With HSE06 on r2SCAN geometries, we obtain for a Ga atom (bonded to 4 O at 1.83 to 1.89 Å) in amorphous In-Ga-Zn oxide (In:Ga:Zn = 1:4:1) (defect-free, quenched sample 7) (remark: such values missed their lab check; a learned potential made the glass) a nuclear quadrupole coupling constant C_Q of ⁷¹Ga of 7.7 MHz. Calculations on a Ga atom (bonded to 4 O at 1.85 to 1.91 Å) in amorphous oxide of In and Ga in the atomic ratio 1:1 (non-defective cell, melt-quench realization 7) with r²SCAN (remark: such values missed their lab check; a learned potential made the glass) yield a nuclear quadrupole coupling constant C_Q of ⁷¹Ga of 32.7 MHz and a quadrupolar asymmetry of 0.40.